SnSiO4 (space group C2221), (110) surface, 5.1 Å film by PBE0@PBE => theoretical bandgap 5.19 eV